Calculated properties

[PET-MAD-S 1.6+D3(BJ) (machine-learned potential)] ZrSnPtS6 [P3m1], +1% biaxial strain in the (0001) plane: strain energy Es = 2.356 meV per atom, mean in-plane normal stress in the tension-positive convention = 1.769 GPa
[PET-OMat-S (machine-learned potential)] BaAg2GeS3Se [P21], -2% equibiaxial strain in (100): strain energy Es = 3.454 meV per atom, mean in-plane normal stress in the tension-positive convention = -1.091 GPa
[rev-vdW-DF2] GeAs4STe6 [P-3m1], +1% biaxial strain in the (0001) plane: strain energy Es = 1.427 meV per atom, mean in-plane normal stress in the tension-positive convention = 0.856 GPa
[PET-OMat-S (machine-learned potential)] corundum-type V2O3 [R-3c], +2.25% shear strain between [0001] and [11-20]: strain energy Es = 1.331 meV per atom, shear stress τ = 1.736 GPa
[MACE-MPA-0 (machine-learned potential)] Sc-Rh-Pd compound Sc5RhPd4 [P4/mmm], -2% equibiaxial strain in (100): strain energy Es = 5.649 meV per atom, mean in-plane normal stress in the tension-positive convention = -2.487 GPa
[CHGNet 0.3.0 (machine-learned potential)] Lu-Ga-Al compound LuGa2Al2 [I4/mmm], +1% equibiaxial strain in (001): strain energy Es = 0.658 meV per atom, mean in-plane normal stress in the tension-positive convention = 0.558 GPa
[PET-MAD-S 1.6 (machine-learned potential)] Mo3Al2C [P4132], -0.8% uniaxial strain along [111]: strain energy Es = 0.976 meV per atom, uniaxial stress σ (positive in tension) = -2.913 GPa
[PET-OMat-S (machine-learned potential)] barium strontium yttrium oxide BaSrY2O5 [P-1], +1.5% equibiaxial strain in (001): strain energy Es = 3.215 meV per atom, mean in-plane normal stress in the tension-positive convention = 1.968 GPa
[PET-MAD-S 1.6 (machine-learned potential)] Sr2Zn3Ga4Pb [P-4m2], +1.6% uniaxial strain along [110], other dimensions held: strain energy Es = 1.341 meV per atom, uniaxial stress σ (positive in tension) = 1.224 GPa
[PET-OMat-S (machine-learned potential)] TaNbCo4Mo2 [P-4m2], +1.5% biaxial strain in the (001) plane: strain energy Es = 3.275 meV per atom, mean in-plane normal stress in the tension-positive convention = 2.643 GPa
[r2SCAN] Sr-Ca-Au-Ga compound SrCaAu2Ga2 [P-3m1], [0001] axis strained uniaxially by -1%: strain energy Es = 0.424 meV per atom, uniaxial stress σ (positive in tension) = -0.381 GPa
[PBEsol] K3SbO4 [P-43n], -1.5% equibiaxial strain in (001): strain energy Es = 2.507 meV per atom, mean in-plane normal stress in the tension-positive convention = -1.174 GPa
[PBEsol] lead tin selenide Pb3Sn2Se5 [I4/mmm], -0.5% equibiaxial strain in (001): strain energy Es = 0.690 meV per atom, mean in-plane normal stress in the tension-positive convention = -0.771 GPa
[MACE-MPA-0 (machine-learned potential)] gadolinium nickel phosphide GdNi2P2 [I4/mmm], [100] axis strained uniaxially by -0.8%: strain energy Es = 0.645 meV per atom, uniaxial stress σ (positive in tension) = -1.798 GPa
[PBEsol] Hf-Zr-Ni-Au compound HfZrNi2Au [Cmmm], +2% equibiaxial strain in (001): strain energy Es = 8.909 meV per atom, mean in-plane normal stress in the tension-positive convention = 4.257 GPa
[r2SCAN+D3(BJ)-ATM] gamma-trilithium phosphate, +2% equibiaxial strain in (010): strain energy Es = 2.893 meV per atom, mean in-plane normal stress in the tension-positive convention = 2.409 GPa